Computed values

At the PBEsol level, La₂Rh₂Au (#10) shows a volume of 22 Å³ per atom.